Simulation summary

The reaction Al* + 3 F* + 2 H(Me2amd)(g) → Al vacancy + AlF(Me2amd)2(g) + 2 HF(g) (Me2amd = N,N'-dimethylacetamidinate) at a top Al atom (originally bonded to 5 F) on (11-20)-oriented α-AlF3 (surface area of 1.39 nm² per cell) was studied in ωB97M-V//r2SCAN+rVV10 (remark: r2SCAN+rVV10 missed its lab check on which materials etch), where its net reaction energy per atom removed equals 4.27 eV.
Within r2SCAN+rVV10, the reaction Al* + 3 HCl(g) + NH3(g) → Al vacancy holding 3 H + AlCl3(NH3)(g) at a top Al atom (originally bonded to 3 O) on a-Al2O3 surface, no adsorbates (surface area of 1.11 nm² per cell) (remark: not checked against measurements; one patch of a glass that a learned potential made) is found to have a net reaction energy per atom removed of -3.83 eV.
The reaction Zr* + 4 F* + 4 CH4(g) → Zr vacancy + Zr(CH3)4(g) + 4 HF(g) at a top Zr atom (originally bonded to 6 F) on (100) surface of β-ZrF4 (surface area of 1.54 nm² per cell) was studied in r2SCAN+rVV10 (remark: this method missed its lab check on which materials etch), where its net reaction energy per atom removed equals 13.46 eV.